Calculated properties

hybrid DFT (HSE06) predicts that the H–Li complex (H_i–Li_Ga) in monoclinic Ga2O3 (charge +1, spin 1, on the Ga site with 4 O at a mean 1.84 Å, about Cs symmetry, nucleus: Ga with 4 O at 1.82 to 1.89 Å, 1.89 Å from the atom with the most spin, mean of 2 alike) (remark: the isotropic part lacks core polarization) has a principal ⁶⁹Ga hyperfine value (smallest in size) of -37.1 MHz, a principal ⁶⁹Ga hyperfine value (middle in size) of -38.6 MHz and a principal ⁶⁹Ga hyperfine value (largest in size) of -39.4 MHz.
hybrid DFT (HSE06) gives Tc on Ga's site in wurtzite GaN in P63mc (charge +1, spin 1/2, about Cs symmetry, nucleus: Ga with 4 N at 1.93 to 1.97 Å, 3.26 Å from the atom with the most spin, mean of 2 alike) (remark: the isotropic part lacks core polarization) a principal ⁶⁹Ga hyperfine value (smallest in size) of 4.62 MHz, a principal ⁶⁹Ga hyperfine value (middle in size) of 5.33 MHz and a principal ⁶⁹Ga hyperfine value (largest in size) of 8.62 MHz.
hybrid DFT (HSE06) predicts that Mn on Ga's site in zinc-blende GaP in F-43m (charge 0, spin 2, about C3v symmetry, nucleus: Ga with 4 P at 2.36 to 2.37 Å, 3.82 Å from the atom with the most spin, mean of 3 alike) (remark: the isotropic part lacks core polarization) has a principal ⁶⁹Ga hyperfine value (smallest in size) of 13.8 MHz, a principal ⁶⁹Ga hyperfine value (middle in size) of 14.8 MHz and a principal ⁶⁹Ga hyperfine value (largest in size) of 15.1 MHz.
hybrid DFT (HSE06) gives Zr incorporated on the Ga sublattice (ZrGa) in ZB GaAs (charge 0, spin 1/2, about D2 symmetry, nucleus: Ga with 4 As at 2.44 to 2.46 Å, 4.06 Å from the atom with the most spin, mean of 4 alike) (remark: the isotropic part lacks core polarization) a principal ⁶⁹Ga hyperfine value (smallest in size) of 132 MHz, a principal ⁶⁹Ga hyperfine value (middle in size) of 132 MHz and a principal ⁶⁹Ga hyperfine value (largest in size) of 142 MHz.